{"formula": "Si2AsP", "case": "sheet", "xc": "revTPSS", "remark": "doubtful", "E_vac − E_VBM [eV]": 5.79}
{"formula": "MoWSeS2Te", "case": "2D slab", "xc": "LDA", "remark": "doubtful", "E_vac − E_VBM [eV]": 6.17}
{"formula": "In4TeSeS2", "case": "sheet", "xc": "PBE+D3(BJ)", "remark": "doubtful", "E_vac − E_VBM [eV]": 5.58}
{"formula": "Al6TeSe3S2", "case": "sheet, on the lattice of Ga6TeSe3S2", "xc": "HSE06@PBE", "remark": "doubtful", "E_vac − E_VBM [eV]": 6.37}
{"formula": "InSbSeTe2", "case": "2D slab", "xc": "HSEsol", "remark": "doubtful", "E_vac − E_VBM [eV]": 5.91}
{"formula": "ZrSSe", "case": "2D slab", "xc": "HSE06", "E_vac − E_VBM [eV]": 6.49}
{"formula": "bismuth iodide (BiI3)", "case": "2D slab", "xc": "HSE06+D3(BJ)", "E_vac − E_VBM [eV]": 7.22}
{"formula": "BiSb5Se2Te7", "case": "2D slab", "xc": "LAK", "remark": "doubtful", "E_vac − E_VBM [eV]": 5.17}
{"formula": "In2GaTe3 (indium gallium telluride)", "case": "2D slab, in the In2GaSe3 lattice", "xc": "PBEsol", "E_vac − E_VBM [eV]": 4.60}
{"formula": "In6TeSSe4", "case": "sheet, +3.2% uniaxial strain in its plane, at right angles to a shortest lattice vector", "xc": "r²SCAN", "remark": "doubtful", "E_vac − E_VBM [eV]": 6.02}
{"formula": "SnHfS2Se2", "case": "2D slab, uniaxial strain εxx = +1.5%, x ∥ shortest lattice vector", "xc": "HSEsol", "remark": "doubtful", "E_vac − E_VBM [eV]": 6.49}
{"formula": "chromium oxybromide (CrOBr)", "case": "2D slab, under an in-plane biaxial strain of -1.5%", "xc": "r²SCAN", "E_vac − E_VBM [eV]": 5.72}